DFT results

r2SCAN gives Sc6ZnS2 (space group P-62c) a formation energy of -0.9 eV/atom.
PET-OMAD-S (machine-learned potential) gives scheelite-type INaO₄ (-0.5% biaxial strain parallel to (001)) a strain energy of 0.127 meV atom⁻¹ and an average in-plane stress (σxx + σyy)/2 (tensile > 0) of -0.289 GPa.
vdW-DF-C09 predicts that As₄BIn₄Sb (space group No. 160) has an electronic DOS in a window of about ±0.2 eV centered on the Fermi energy of 0.073 states/eV per atom.
PBEsol gives Al₅Ni₂Rh (space group No. 3) an atomic volume of 13 Å^3/atom.
MACE-MPA-0 (machine-learned potential) predicts that CaHfO₆Pb₂ (space group No. 99) (remark: without LO-TO splitting) has a highest optical phonon frequency at Γ of 705 1/cm.
LDA predicts that C₂GaSnZr₄ (space group No. 187) has an electronic DOS in a window of about ±0.2 eV centered on the Fermi energy of 0.306 states/eV per atom.
r2SCAN0 predicts that chalcopyrite zinc germanium diarsenide (at p = 0.5 GPa) has a computed band gap of 1.8 eV. When ZnGeAs2 (I-42d) at ambient pressure is measured, the band gap is 1.15 eV.
HSE06 gives I₆K₂PbSr (space group No. 225) a formation energy of -1.4 eV/atom.
PET-OMAD-S (machine-learned potential) gives HgSnZn2Te4 (space group C2/m) an atomic volume of 26 Å^3/atom.
PET-OMat-S (machine-learned potential) predicts that Hf8Ir4As3P (space group Cm) has a K0 of 147 GPa.
PBEsol predicts that BiCsNa₂ (space group No. 166) has a shear modulus (VRH average) of 7.98 GPa, a Young's modulus (Voigt–Reuss–Hill average) of 18.63 GPa, a single-crystal elastic constant C11 of 37.47 GPa, a single-crystal elastic constant C12 of 9.02 GPa, a single-crystal elastic constant C13 of 2.53 GPa and a single-crystal elastic constant C33 of 7.30 GPa.
LDA gives C₄H₁₂Si (space group No. 62) a computed direct band gap of 5.444 eV.
HSE06 gives CsK₅Sb₂ (space group No. 156) (remark: doubtful: it includes the strain energy of another functional's geometry) a formation energy of -0.5 eV/atom.
HSE06 gives As₂NiPdY₂ (space group No. 26) an electronic DOS in a window of about ±0.4 eV centered on the Fermi energy of 0.249 states/eV per atom.
MACE-MPA-0 (machine-learned potential) gives Ru₅Si₄Ta (space group No. 123) a K0 of 284 GPa.
SCAN gives GeMn₂W (space group No. 123) an optical reflectivity at a wavelength of 589 nm of 61.35 %, a refractive index n (λ = 589 nm) of 5.124, an optical constant k at λ = 589 nm of 3.940, a refractive index n (λ = 193 nm) of 1.718 and an optical constant k at λ = 193 nm of 3.244.
r2SCAN gives TiPtSi (space group P-62m) a K0 of 203 GPa.
r2SCAN+D3(BJ) gives iodine(V) fluoride (space group No. 36) (+2% biaxial strain parallel to (001)) a computed band gap of 5.3 eV.
PBEsol gives Hf₂N₄Sc₃ (space group No. 166) (remark: without LO-TO splitting) a highest optical phonon frequency at Γ of 582 1/cm.
PBEsol predicts that Al₅As₇Ga₃P (space group No. 6) (under uniaxial strain of +1.6% in the [001] direction, other dimensions fixed) has a conduction-band effective mass of 0.11 m₀.
rev-vdW-DF2 gives 1T-hafnium(IV) sulfide an atomic volume of 22 Å^3/atom.
PBEsol gives FeHfO₉RuSr₃ (space group No. 156) a formation energy of -2.5 eV/atom.
MGGAC predicts that Ag₂CaCl₄ (space group No. 12) has a conduction-band effective mass of 0.50 m₀.
WC predicts that Ti5MnRh4 (space group P4/mmm) has an electronic DOS in a window of about ±0.2 eV centered on the Fermi energy of 0.759 states/eV per atom.